Simulation summary

solid BiRh(O2CCF3)4, molecular crystal, space group Pna21, 4 formula units per primitive cell; rev-vdW-DF2; ⟨Rh–O⟩ 2.032 Å; ⟨Bi–O⟩ 2.428 Å; mean bridged Bi-Rh distance 2.584 Å; minimum intermolecular F–C distance 2.85 Å; smallest intermolecular F–F separation 2.66 Å; minimum intermolecular F–O distance 2.77 Å